| formula | space group | functional | absolute value of eQV_zz/h at the zinc nucleus [MHz] | maximum zinc nuclear quadrupole resonance (NQR) frequency [MHz] |
|---|---|---|---|---|
| Ca3Mg2Zn2 | No. 12 | DFT (r2SCAN) | 4.35 | 1.17 |